Simulation summary

Formula; Symmetry; Case; Functional; Remark; Result
Mn4FePtNi4; P4mm; (110) surface, 6.1 Å film; HSE06; -; work function 4.22 eV
monoclinic Mn2Zn5; C2/c; (110) slab, 8.6 Å film; PBEsol; "not the ground state; doubtful"; spin polarization near the Fermi level -41.23 %